Simulation summary

## [MoO2Cl(OH)(H2O)2](aq), distorted octahedral, S = 0
B3LYP-D4/C-PCM with no outer waters results
bond length from Mo to Cl: 2.412 Å
bond length from Mo to oxo: 1.699 Å
bond length from Mo to hydroxide: 1.910 Å
shortest bond length from Mo to water: 2.341 Å
longest bond length from Mo to water: 2.375 Å

## [MoOCl2(H2O)3](aq), distorted octahedral, S = 0
B3LYP-D4/C-PCM with no outer waters results
bond length from Mo to Cl: 2.455 Å
bond length from Mo to oxo: 1.676 Å
shortest bond length from Mo to water: 2.125 Å
longest bond length from Mo to water: 2.405 Å